Computed values

When ordered BiTe0.5Se0.5 (space group #156) is calculated with PET-OMat-S+D3(BJ) (machine-learned potential), the G_Hill is 18.40 GPa, the VRH-averaged elastic modulus E is 48.12 GPa, the second-order elastic constant C11 is 68.02 GPa, the second-order elastic constant C12 is 26.08 GPa, the second-order elastic constant C13 is 32.82 GPa and the second-order elastic constant C33 is 56.19 GPa. When ordered HgS0.5Te0.5 (space group #156) is calculated with r2SCAN, the G_Hill is 11.41 GPa, the VRH-averaged elastic modulus E is 31.61 GPa, the second-order elastic constant C11 is 62.37 GPa, the second-order elastic constant C12 is 40.17 GPa, the second-order elastic constant C13 is 32.63 GPa and the second-order elastic constant C33 is 80.79 GPa. When ScGa2AlN4 (space group #111) is calculated with PET-OMat-S (machine-learned potential), the G_Hill is 75.98 GPa, the VRH-averaged elastic modulus E is 196.8 GPa, the second-order elastic constant C11 is 228.0 GPa, the second-order elastic constant C12 is 128.7 GPa, the second-order elastic constant C13 is 125.1 GPa and the second-order elastic constant C33 is 224.1 GPa. We ran PBEsol on wurtzite gallium(III) phosphide and found that its G_Hill is 49.50 GPa, its VRH-averaged elastic modulus E is 124.8 GPa, its second-order elastic constant C11 is 159.1 GPa, its second-order elastic constant C12 is 57.64 GPa and its second-order elastic constant C13 is 40.68 GPa. Experimentally, GaP (F-43m) has a shear modulus of 56.5 GPa and a Young's modulus of 139 GPa (polycrystal, 298 K). When pyrochlore lutetium hafnate is calculated with SevenNet-0 (machine-learned potential), the G_Hill is 94.43 GPa, the VRH-averaged elastic modulus E is 241.2 GPa, the second-order elastic constant C11 is 333.2 GPa, the second-order elastic constant C12 is 104.2 GPa, the second-order elastic constant C44 is 83.00 GPa and the Hill-averaged Poisson ratio is 0.277. When C (space group Fd-3m) is calculated with GFN1-xTB (tight binding), the G_Hill is 508.3 GPa, the VRH-averaged elastic modulus E is 1156 GPa, the energy per atom referenced to the R-3m structure is -214.0 meV/atom, the Hill-averaged Poisson ratio is 0.137 and the Vickers hardness (empirical model) is 76.75 GPa. In the lab, it shows a shear modulus of 511.1 GPa (diamond, single crystal, unrelaxed, resolved on {111}<110> slip system, from measured elastic constants), a Young's modulus of 1000 GPa (diamond), a Poisson's ratio of 0.07 (diamond, 298 K) and a Knoop hardness of 7000 kgf/mm² (diamond, natural). We ran SevenNet-0 (machine-learned potential) on MgZnGe4O10 (space group Amm2) and found that its G_Hill is 63.97 GPa, its VRH-averaged elastic modulus E is 170.1 GPa, its Hill-averaged Poisson ratio is 0.329, its isotropic aggregate VP is 7.049 km/s, its isotropic aggregate VS is 3.556 km/s and its θD^el is 532.4 K. When Zn2Re2O7 (space group #227) is calculated with PET-OMat-S (machine-learned potential), the G_Hill is 63.87 GPa, the VRH-averaged elastic modulus E is 167.9 GPa, the second-order elastic constant C11 is 245.1 GPa, the second-order elastic constant C12 is 103.3 GPa, the second-order elastic constant C44 is 59.58 GPa and the Hill-averaged Poisson ratio is 0.314.